* low-density amorphous InGaZnO4 (5.24 g/cm³), Ga atom (bonded to 4 O; 3.63 Å from the defect) at interstitial H (charge -1; as H on metal; nearest metals In at 1.8 Å, In at 2.8 Å, Ga at 3.0 Å, Zn at 3.2 Å and In at 3.3 Å): LAK on r2SCAN geometries (remark: such values missed their lab check; a learned potential made the glass; usually not the lowest form at this charge; includes a lasting rearrangement of the glass) quadrupole coupling C_Q of ⁷¹Ga -13.8 MHz
* am-Ga2O3, Ga atom (with a share of the trapped electrons; neighbours O at 1.86, 1.88 and 1.92 Å; nearest metal Ga at 2.41 Å; 4.73 Å from the defect) at interstitial H (charge -1; as a hydroxyl; nearest metals Ga at 2.4 Å, Ga at 2.5 Å, Ga at 2.5 Å, Ga at 2.6 Å and Ga at 2.9 Å): LAK on r2SCAN geometries (remark: such values missed their lab check; a learned potential made the glass; metals trap two of the electrons, and in HSE06 such forms are almost never as stable as charge +1) quadrupole coupling C_Q of ⁷¹Ga 19.6 MHz, field-gradient asymmetry η 0.43
* non-crystalline In-Ga oxide of metal composition In:Ga = 1:1, Ga atom (bonded to 4 O at 1.85 to 1.89 Å), pristine, quenched model 3: LAK on r2SCAN geometries (remark: such values missed their lab check; a learned potential made the glass) quadrupole coupling C_Q of ⁷¹Ga 10.0 MHz